DFT results

| compound | space group | system | method | remark | energy per atom referenced to the R3-ordered phase with 70% unlike pairs [meV atom⁻¹] |
|---|---|---|---|---|---|
| Li2TaNbO6 | R3 | R3 order with 50% unlike pairs | PBE | doubtful: it includes the strain energy of another functional's geometry | 99.00 |